Computed values

Cl interstitial at the TiSi(111)/Si(001) interface, impurity sheet density 1.12×10¹⁴ cm⁻²; r2SCAN (remark: another sort of site lies lower; a lone dopant may differ; an idealized interface; this method failed its lab check); energy of an interstitial in bulk Si relative to the main interface site 3.11 eV; energy at an interstitial site in the interface with respect to the main interfacial site 0.00 eV; site preference energy for Si substitution in the interface, measured from the main interface site -0.42 eV; energy at the Si site in bulk TiSi relative to the main interface site 2.29 eV; E(interstitial in TiSi bulk) − E(main interface site) 4.83 eV
a-SiO2/1L-MoSe2 interface; r2SCAN with hybrid band edges (remark: a learned potential made the glass; this method failed its lab check); conduction-band offset ΔEc (SiO2 minus MoSe2) 2.785 eV; valence-band offset ΔEv (barrier for holes from MoSe2 into SiO2) 5.245 eV
NiS (02-21)/CaAg (001) interface; r2SCAN+rVV10; work per unit area to separate the interface into two free surfaces 2.27 J m-2; shortest interfacial contact distance 2.50 Å; work function difference (NiS minus CaAg) 2.22 eV
Pd (111)–CaF2 (110) (fluorite structure) interface; r2SCAN+rVV10 (remark: this method failed a lab check: a work of adhesion's change between two substrates); reversible work per unit area to separate the interface into two free surfaces 0.62 J m-2; interfacial work of adhesion (bounded above by 2γ of the metal) 0.62 J m-2; angle of contact 132 deg
bilayer of SnSeS; r2SCAN+rVV10 (remark: this method failed a lab check: work of separation); energy per unit area required to separate the layers 0.253 J m-2
monolayer PtS2 on IrO2(110); r2SCAN+rVV10 with HSE06 band edges (remark: this method failed a lab check: a barrier's change between two contacts, against spectra); n-type SBH 1.434 eV; p-type SBH 1.217 eV
a-Al0.5Hf0.5O1.27N0.32/GaN interface; r2SCAN with hybrid band edges (remark: a learned potential made the glass); valence-band offset ΔEv (barrier for holes from GaN into Al0.5Hf0.5O1.27N0.32) 0.541 eV
GaP0.125Sb0.875/InAs on GaSb(001); HSE06 + SOC; ΔEc (InAs relative to GaP0.125Sb0.875) -0.768 eV; ΔEv (GaP0.125Sb0.875 relative to InAs) 0.535 eV; calculated energy gap of GaP0.125Sb0.875 0.495 eV; calculated energy gap of InAs 0.263 eV
TiN (001)–ZnTiO3 (0001) (ilmenite structure) interface; r2SCAN+rVV10 (remark: this method failed a lab check: a work of adhesion's change between two substrates); reversible work per unit area to separate the interface into two free surfaces 0.99 J m-2; interfacial work of adhesion (bounded above by 2γ of the metal) 0.99 J m-2; angle of contact 117 deg
TaB2 (10-11) on top of CuGaSe2 (101); r2SCAN+rVV10 with HSE06 band edges (remark: this method failed a lab check: a barrier's change between two metals on one substrate); n-type SBH 0.49 eV; p-type SBH 0.88 eV
NaI (110) deposited on BaBiO3 (111); r2SCAN+rVV10 with HSE06 band edges; ΔEv (NaI relative to BaBiO3) -1.42 eV; ΔEc (NaI relative to BaBiO3) 2.46 eV
SrGeO3 (10-1) deposited on TiO2 (110) [P42/mnm]; r2SCAN+rVV10 with HSE06 band edges; ΔEv (SrGeO3 relative to TiO2) -1.15 eV; ΔEc (SrGeO3 relative to TiO2) 0.75 eV
monolayer SnS2 on Bi(0001); r2SCAN+rVV10; unrelaxed work of adhesion 0.314 J m-2; out-of-plane spacing between the 2D layer and the electrode 3.171 Å; work function Φ of the contact 3.991 eV; vacuum-level shift ΔE_vac upon sheet adsorption 1.142 eV
Ti3AlN (110)/tetragonal PbTiO3 (100) interface; r2SCAN+rVV10 (remark: this method failed a lab check: work of separation); work per unit area to separate the interface into two free surfaces 3.49 J m-2
YGa/SiGe (001) stack; r2SCAN with HSE06 band edges (remark: this method failed its lab check); n-type SBH 0.49 eV; p-type SBH 0.55 eV
GaSe (0001) [P63/mmc]/AlPO4 (0001) interface; r2SCAN+rVV10; work per unit area to separate the interface into two free surfaces 0.32 J m-2; shortest interfacial contact distance 2.73 Å; interface dipole (ID) -0.84 eV